When In-site Sn at an IDB* on the (101̄0) plane in hexagonal indium nitride in #186 (q = +1) is calculated with PBEsol on r2SCAN geometries (remark: not checked against measurements), the segregation energy at the site closest to the fault plane (negative = bound) is 0.030 eV and the minimum segregation energy among sites near the fault, negative if attractive is -0.089 eV.

We ran RPBE on r2SCAN geometries on palladium on the titanium sublattice at the γ_us configuration for (110) slip by 1/2[11̄0] in cubic titanium nitride in #225 (remark: not checked against measurements; a lower structure may be missing) and found that its segregation energy at the site closest to the fault plane (negative = bound) is -1.510 eV and its minimum segregation energy among sites near the fault, negative if attractive is -1.574 eV.

When Pd_Au at the (111) intrinsic stacking fault in cubic gold in #225 is calculated with PBEsol on rescaled r2SCAN geometries (VASP) (remark: not checked against measurements), the segregation energy at the site closest to the fault plane (negative = bound) is 0.066 eV and the minimum segregation energy among sites near the fault, negative if attractive is 0.009 eV.

When one phosphorus atom incorporated in delta-phase Ni₂Si at the nickel lattice site 0.7 Å below the (100) surface terminated by nickel (lattice constants ordered b < a < c) is calculated with BEEF-vdW on rescaled rev-vdW-DF2 geometries (remark: the same calculation in rev-vdW-DF2 missed its lab check on pure metals), the E_seg (vs. equivalent site 3.8 Å deep, negative when this site is preferred) is -0.71 eV.

When Sn substituting for Ga at the (111) coherent twin boundary in cubic gallium phosphide in #216 (rotational twin, defect charge q = +1) is calculated with r2SCAN (VASP) (remark: not checked against measurements; uncertain by about 0.005 eV from the potential step across the fault), the dopant segregation energy at the site closest to the fault plane, taken from the side of the polar fault with the lower dopant energy, negative values meaning segregation is favored is -0.025 eV.

We ran r2SCAN (VASP) on In_Si at the (0001) I3 (T2) stacking fault in hexagonal silicon in #194 (q = -1) (remark: not checked against measurements) and found that its segregation energy at the site closest to the fault plane (negative = bound) is 0.026 eV.

We ran HSE06 on r2SCAN geometries (VASP) on interstitial He at the (3,1) single Shockley stacking fault on the (0001) plane of hexagonal silicon carbide in #186 (4H, Zhdanov sequence towards the Si face, q = 0) (remark: not checked against measurements) and found that its segregation energy at the most favorable site in or next to the fault (negative if bound) is -0.007 eV.

When Ge substituting for Ru at the (110) antiphase boundary in cubic ruthenium aluminide in #221 (R = 1/2[11̄1], after in-plane sliding away from the ideal structure) is calculated with r2SCAN (remark: not checked against measurements; the reference site may not be converged), the segregation energy at the site closest to the fault plane (negative = bound) is 0.004 eV.